First-principles data

NaFePb2O6 (R3) by GGA-PBEsol => magnetic moment 0.15 μ_B/atom
tetragonal CoSr2O2Cl2 (I4/mmm, no. 139) by optB86b-vdW => magnetic moment 0.32 μ_B/atom
rhombohedral BiOsBa2O6 (R-3, no. 148) by r²SCAN+rVV10 (remark: not the ground state) => magnetic moment 0.30 μ_B/atom
orthorhombic Fe6Ta3ZrHf2 (Cmmm, no. 65) by PBEsol+SOC => magnetic moment 0.25 μ_B/atom
trigonal MoNbSeTe3 (P3m1, no. 156) by PBEsol+SOC (remark: doubtful: a missing or small moment may come from starting with too little spin, or none) => magnetic moment 0.01 μ_B/atom
monoclinic BiMn3I3 (Pm, no. 6), in the Zn3BiI3 lattice by HSE12s => magnetic moment 2.14 μ_B/atom
tetragonal ZnPd3Fe2 (P4/mmm, no. 123) by v2-sregTM => magnetic moment 1.13 μ_B/atom
CaCuF6 (R-3), -0.8% biaxial strain in the (0001) plane by HSE => magnetic moment 0.12 μ_B/atom
FeCo3Pd2 (P2/m) by GGA-PBEsol => magnetic moment 1.43 μ_B/atom
tetragonal AgNi2Pt3 (P4/mmm, no. 123) by PBEsol+SOC => magnetic moment 0.31 μ_B/atom
tetragonal NiFeZr4 (P4/mmm, no. 123) by r²SCAN => magnetic moment 0.22 μ_B/atom
tetragonal RuCaBa2O6 (I4/m, no. 87) by HSE12s (remark: not the ground state) => magnetic moment 0.20 μ_B/atom